[r²SCAN] amorphous InGaZnO4, O atom (bonded to 1 In, 1 Ga and 2 Zn; 2.66 Å from the defect) at interstitial H (charge +1; as a hydroxyl; nearest metals In at 2.5 Å, Ga at 2.5 Å, Zn at 2.5 Å, In at 2.5 Å and In at 3.0 Å) (remark: not checked against measurements; a learned potential made the glass; without the cell's charged background, about 0.2 eV higher per unit of positive charge; with the core hole its sign may differ): initial-state O 1s core-level shift (CLS) from the mean O binding energy in the defect-free film = 0.28 eV, defect-induced initial-state shift in the O 1s binding energy of the same atom = 0.15 eV